Computed values

Compound, Method, Remark, "Surface d-band centre of Ni, referenced to the Fermi energy [eV]", "Surface d-band centre of Ta, referenced to the Fermi energy [eV]"
Ni/Ta(110) surface alloy with 0.25 ML Ni in the top layer, GGA-PBEsol, the added element's arrangement is assumed, -1.57, 1.00